DFT results

Q: What does ωB97M-V//PBE0-D3(BJ) give for the gas-phase reaction Mo(NtBu)2(OiPr)2 → Mo(NtBu)2(OH)(OiPr) + propene (remark: not checked against measurements)?
A: The activation enthalpy at 298 K (one step) is 243.8 kJ/mol, the Gibbs energy of activation at 298 K and 1 bar (one step) is 241 kJ/mol, the Gibbs energy of activation at 500 K and 1 bar (one step) is 239 kJ/mol and the Gibbs energy of activation at 700 K and 1 bar (one step) is 236 kJ/mol.

Task: estimate the r2SCAN result for the complex formed by a vacant Hf site and substitutional W on the Hf site (VHf–WHf) in HZO in Pc (polar orthorhombic phase, Hf and Zr in alternate (001) planes, charge -2, atom: W with 7 O at 1.77 to 2.23 Å, part of the defect).
Answer: Bader charge of W (ground state) 3.00 e

Q: What does PBEsol give for Yb-doped wurtzite GaN with Yb on 33.3% of cation sites (stress-free, one quasi-random Ga32Yb16N48 cell, single domain) (remark: not checked against measurements)?
A: The piezoelectric constant e33 is 1.82 C/m², the piezoelectric constant e31 is -0.59 C/m², the piezoelectric constant e15 is -0.30 C/m² and the piezoelectric constant e31,f of a clamped film is -1.61 C/m².

Task: estimate the HSE06 result for Te on O's site in monoclinic ZrO2 in P21/c (on the O site with 4 Zr neighbours at a mean 2.21 Å, net spin 1 μB at charge +5 and 0 μB at charge +4, in a metastable form at charge +4) (remark: it has rearranged away from the named sites; one charge is never the lowest (negative U); an unsure charge correction).
Answer: mass-weighted displacement ΔQ between the charge states (+5/+4) 3.39 amu^½ Å and largest displacement of an atom between the charge states (+5/+4) 0.37 Å

Task: estimate the rev-vdW-DF2 + harmonic transition-state theory result for outward hopping of H at the Si termination of NiSi<sub>2</sub>(111) (the most weakly bound atom of an adsorbed layer of 9.8 H atoms/nm² (5 per cell), with the others left on the surface, from its most stable site 2.58 to 5.16 Å deep to that up to 2.58 Å deep, no tunneling) (remark: not checked against measurements; almost no barrier, so only a formal rate).
Answer: log10 of the rate constant in s⁻¹ (200 °C) 12.8, log10 of the rate constant in s⁻¹ (300 °C) 12.8 and log10 of the rate constant in s⁻¹ (400 °C) 12.8

Q: What does detailed balance with unit sticking on RPBE//rev-vdW-DF2 give for C<sub>2</sub>H<sub>4</sub> on the mixed aluminum/rhodium-terminated RhAl (110) surface (remark: the same calculation in rev-vdW-DF2 missed its lab check on binding energies)?
A: The log10 of the desorption rate constant in s⁻¹ (200 °C) is 12.0, the log10 of the desorption rate constant in s⁻¹ (300 °C) is 12.6 and the log10 of the desorption rate constant in s⁻¹ (400 °C) is 13.1.

Task: estimate the r2SCAN+rVV10 result for the reaction [C6H4N3]* + MoO2Cl2 → Cl* + [C6H4N3]MoO2Cl at a full inhibitor layer of benzotriazole (bound by benzotriazole + NH2* → C6H4N3* + NH3; 3.4 per nm²), less one molecule per cell, on amorphous Si<sub>3</sub>N<sub>4</sub>, surface groups: 4.3 NH<sub>2</sub>/nm² + 4.3 NH/nm² (1.16 nm² cell) (remark: not checked against measurements; its edge-sharing tetrahedra may be unusually reactive; one patch of a glass that a learned potential made; the slab has a lower form).
Answer: reaction energy (from the separated reactants to the adsorbed products) -0.21 eV and reaction energy (from the separated reactants to the separated products) 0.51 eV

Task: estimate the r2SCAN+rVV10 result for a free-standing (010) nanosheet of β-Ga<sub>2</sub>O<sub>3</sub> (C2/m) containing 10 layers of cations (indexed on a 12.2 × 3.0 × 5.8 Å cell, with 3 HF taken up on each face per 69 Å² cell) (remark: not checked against measurements).
Answer: surface energy (mean of both faces, relative to the crystal and free HF at 0 K) 0.34 J/m2, energy relative to the bulk β (C2/m) phase and free HF at 0 K 73.3 meV per cation and energy change from the bare film (per HF taken up, negative if favorable) -2.073 eV